Q: What does vdW-DF2 give for CaPSe3 in P21/c?
A: The calculated band gap is 2.11 eV.

Q: What does hybrid DFT (HSE06) give for the (1 0 0) Fe$_2$PdAl$_2$B$_2$ surface in Cmmm (film 7.2 angstroms in thickness)?
A: The calculated band gap is 0.00 eV.